Computed values

Compound  Space group  Case  Method  Result
Ru2CeP2  I4/mmm, tetragonal  -  DFT (PBEsol)  ΔH$_{f}$ -1.1 eV per atom
TiGeO4  Cmmm  on the lattice of SnGeO4  DFT (PBEsol)  computed direct band gap 0.865 eV
K$_{2}$Au  P6/mmm, #191  -  AM05  lowest optical phonon frequency at Γ (imaginary shown as negative) -61.05 1/cm
Cd$_{3}$ZnSe$_{4}$  R3m, #160  -  DFT-LDA  directionally averaged hole effective mass (harmonic mean) 0.161 m_e; modulus of rigidity (Hill average) 15.27 GPa; VRH Young's modulus 42.56 GPa; C$_{11}$ 91.10 GPa; C$_{12}$ 53.98 GPa